Calculated properties

Crystal & Space group & System & Method & Remark & Result \\
\hline
I4/mmm ZrH2(101) on R-3c GaF3(10-11), fit 2 & - & - & r²SCAN+rVV10 & - & shortest nearest-neighbour distance across the interface 2.14 angstrom; interfacial dipole -2.48 eV \\
junction between β-Ga2O3 and β-(AlxIn1−x)2O3 (x = 0.75) on β-Ga2O3(001) & - & - & a dielectric-dependent hybrid with spin–orbit coupling & this method failed a lab check: barrier for holes & valence band step from the second layer to the first layer 0.254 eV \\
tetragonal InGaAs2 (100) [zincblende (110)]/cubic Ge (110) junction & - & - & r²SCAN+rVV10 with HSE06 band edges & - & valence band step from the substrate to the film -0.444 eV; conduction band step from the substrate to the film -0.556 eV \\
Ni2CoThY3KC9 & Pmn2_1 & - & r²SCAN & - & formation energy ΔEcp relative to the most competing phases 67 meV/atom; atomisation energy per atom 6.29 eV/atom; density of states at the Fermi level 0.24 per eV per atom \\
hexagonal Ti (10-10) on an orthorhombic RuSb2 (010) substrate & - & - & r²SCAN+rVV10 with HSE06 band edges & this method failed a lab check: a barrier's change between two metals on one substrate & n-type barrier height -0.0916 eV; p-type barrier height 0.613 eV \\
R3m InGaZnO4(11-20) on Fm-3m LiF(100) & - & - & r²SCAN+rVV10 & - & interfacial work of separation 0.534 J m⁻²; shortest nearest-neighbour distance across the interface 2.09 angstrom; interfacial dipole 0.345 eV \\
Ta-Pt-Be compound TaPt2Be & P4/mmm & partner: Cu(111) & r²SCAN+rVV10 & - & DFT (r2SCAN+rVV10) work of adhesion to the copper (111) surface 3.61 J m⁻²; adhesion-to-cohesion ratio for contact with copper (111) at the r²SCAN-rVV10 level 0.97 \\
cubic AlAs (110) with a Nowotny–Juza LiZnP (110) overlayer & - & - & r²SCAN+rVV10 & - & interfacial work of separation 1.72 J m⁻²; shortest nearest-neighbour distance across the interface 2.39 angstrom; interfacial dipole -0.886 eV \\